Calculated properties

Formula; Symmetry; Functional; Result
BeRbBr3; No. 12; r2SCAN+rVV10; theoretical E_gap 5.40 eV
K3EuSi3O10H2; No. 62; r2SCAN shifted to the HSE06 gap; "direct absorption edge (α = 1 μm⁻¹) 4.21 eV; theoretical E_onset − Eg 0.12 eV; direct absorption edge (α = 10 μm⁻¹) 4.27 eV; α_dir(589 nm) 0.00 per μm; theoretical maximum power conversion efficiency of a 0.5 μm thick solar cell from direct absorption 0.0 %"
NpRbCsF6; No. 163; r2SCAN shifted to the HSE06 gap; "direct absorption edge (α = 1 μm⁻¹) 7.83 eV; theoretical E_onset − Eg 3.64 eV; direct absorption edge (α = 10 μm⁻¹) 8.07 eV; α_dir(589 nm) 0.00 per μm; theoretical maximum power conversion efficiency of a 0.5 μm thick solar cell from direct absorption 0.0 %"
C15H11CrNO3; No. 2; DFT-HSE06; theoretical E_gap 3.82 eV
CdAg2Br2Cl2; No. 31; r2SCAN+rVV10; "average Bader volume of Ag 22.7 Å³; average Bader volume of Cd 19.9 Å³; average Bader volume of Br 34.3 Å³; average Bader volume of Cl 29.7 Å³"
InCu5; No. 189; DFT-r2SCAN; "free-carrier plasma energy without interband screening 8.16 eV; lowest of the three principal unscreened plasma energies 7.73 eV; lowest-energy plasmon 12.25 eV; Q_LSP (−ε′/ε″) at 633 nm 3.0; fraction of incident sunlight absorbed by an opaque specimen 20 %; daylight transmission at 10 nm thickness 43 %"
RuSc3Si3; No. 62; DFT-r2SCAN; "PDOS(EF) of scandium 3d orbitals per eV per atom of Sc 0.56; PDOS(EF) of ruthenium 4d orbitals per eV per atom of Ru 0.60; PDOS(EF) of silicon 3p orbitals per eV per atom of Si 0.18"
AlAg2Sc; No. 194; DFT-r2SCAN; "interband ε2 at 0.5 eV 58; interband ε2 at 0.75 eV 35; interband ε2 at 1 eV 22; interband ε2 at 1.25 eV 17; interband ε2 at 1.5 eV 12; interband ε2 at 2 eV 19"